Crystal, Symmetry, System, Method, Remark, Result
monoclinic hafnium oxide, -, "defect pair of a substitutional Ta impurity at the Hf site and a substitutional Y impurity at the Hf site, in its lowest form at each charge", HSEsol, the supercell may bias an open shell's anisotropy; not checked against measurements, "slope of the formation energy with tensile biaxial strain in the (001) plane (charge +1, Fermi level at the valence band top) -59 meV/%; slope of the formation energy with tensile strain under uniaxial stress along [100] (charge +1, Fermi level at the valence band top) -2 meV/%"
monoclinic zirconia, #14, "defect pair of a substitutional F impurity at the O site and a substitutional Sc impurity at the Zr site, in its lowest form at each charge", DD-r²SCAN, the supercell may bias an open shell's anisotropy; not checked against measurements, "slope of the formation energy with tensile biaxial strain in the (001) plane (charge +1, Fermi level at the valence band top) 10 meV/%; slope of the formation energy with tensile strain under uniaxial stress along [100] (charge +1, Fermi level at the valence band top) 16 meV/%"
corundum (alumina), -, "defect pair of a substitutional Ge impurity at the Al site and a substitutional La impurity at the Al site, in its lowest form at each charge", DD-r²SCAN, the supercell may bias an open shell's anisotropy; not checked against measurements, "slope of the formation energy with tensile biaxial strain in the (001) plane (charge +2, Fermi level at the valence band top) -481 meV/%; slope of the formation energy with tensile strain under uniaxial stress along [100] (charge +2, Fermi level at the valence band top, minimum over orientations) -206 meV/%; slope of the formation energy with tensile strain under uniaxial stress along [100] (charge +2, Fermi level at the valence band top, maximum over orientations) -143 meV/%"
cubic yttrium oxide, -, "substitutional Fe impurity at the Y site, in its lowest form at each charge", DD-r²SCAN, the supercell may bias an open shell's anisotropy; not checked against measurements, "slope of the formation energy with tensile biaxial strain in the (001) plane (charge +1, Fermi level at the valence band top, minimum over orientations) 110 meV/%; slope of the formation energy with tensile biaxial strain in the (001) plane (charge +1, Fermi level at the valence band top, maximum over orientations) 168 meV/%; slope of the formation energy with tensile strain under uniaxial stress along [110] (charge +1, Fermi level at the valence band top, minimum over orientations) 23 meV/%; slope of the formation energy with tensile strain under uniaxial stress along [110] (charge +1, Fermi level at the valence band top, maximum over orientations) 113 meV/%"
β-gallium oxide, #12, "defect pair of a substitutional Zn impurity at the Ga site and interstitial H, in its lowest form at each charge", DFT-r2SCAN, the supercell may bias an open shell's anisotropy; not checked against measurements, "slope of the formation energy with tensile biaxial strain in the (001) plane (charge +1, Fermi level at the valence band top) -91 meV/%; slope of the formation energy with tensile strain under uniaxial stress along [100] (charge +1, Fermi level at the valence band top) -43 meV/%"
hafnon (hafnium silicate), -, "defect pair of a substitutional Al impurity at the Si site and a substitutional Ti impurity at the Hf site, in its lowest form at each charge", HSEsol, the supercell may bias an open shell's anisotropy; not checked against measurements, "slope of the formation energy with tensile biaxial strain in the (001) plane (charge 0) 111 meV/%; slope of the formation energy with tensile strain under uniaxial stress along [100] (charge 0, minimum over orientations) 22 meV/%; slope of the formation energy with tensile strain under uniaxial stress along [100] (charge 0, maximum over orientations) 83 meV/%"
HZO, #7, "defect pair of a substitutional Ga impurity at the Hf site and a substitutional W impurity at the Hf site, an ordered alloy, in its lowest form at each charge", DD-r²SCAN, the supercell may bias an open shell's anisotropy; not checked against measurements, slope of the formation energy with tensile biaxial strain in the (001) plane (charge 0) 83 meV/%; slope of the formation energy with tensile strain under uniaxial stress along [100] (charge 0) -2 meV/%
rutile tin dioxide, #136, "defect pair of a substitutional In impurity at the Sn site and a substitutional Sb impurity at the Sn site, in its lowest form at each charge", DD-r²SCAN, the supercell may bias an open shell's anisotropy; not checked against measurements, "slope of the formation energy with tensile biaxial strain in the (001) plane (charge +1, Fermi level at the valence band top) -26 meV/%; slope of the formation energy with tensile strain under uniaxial stress along [100] (charge +1, Fermi level at the valence band top) -5 meV/%"